## single Co atom on freestanding pristine hexagonal bilayer SiO₂
r²SCAN+rVV10 results
remark: this method missed its lab check
binding strength at the deepest site, measured from the isolated atom (positive if bound): 0.42 eV
energy at the penetration transition state, referenced to the free atom: -0.33 eV
energy change on moving one Co atom from the bulk to its most stable site: 4.48 eV
energy at the through-sheet saddle point with respect to bulk cobalt: 4.56 eV

## Sr atom adsorbed on divacancy-defective free-standing graphene
r²SCAN+rVV10 results
remark: this method missed its lab check
binding strength at the deepest site, measured from the isolated atom (positive if bound): 3.33 eV
energy at the penetration transition state, referenced to the free atom: 1.22 eV
energy change on moving one Sr atom from the bulk to its most stable site: -1.35 eV
energy at the through-sheet saddle point with respect to bulk strontium: 3.20 eV
ΔE at the most stable site, relative to an adatom on the defect-free sheet: -2.08 eV
transition-state energy for passing through the sheet, relative to an adatom on the pristine sheet: 2.48 eV